Calculated properties

With HSE06, we obtain for a Zr atom (bonded to 6 O at 2.05 to 2.38 Å; 2.1 Å from the defect's centre; 4.9 Å into the amorphous Hf0.5Zr0.5O2 from the other interface) at an O vacancy (charge -2; 5.6 Å into the amorphous Hf0.5Zr0.5O2 from the interface) in a stack of amorphous SiO₂ with an amorphous Hf₀.₅Zr₀.₅O₂ overlayer (remark: one small model of the interface; includes a wider rearrangement of the stack) an IAO atomic charge of zirconium in the electronic ground state of 1.25 e.